r2SCAN run on MgZnSn [P63mc], (10-10) surface finished: vacuum work function = 3.5 eV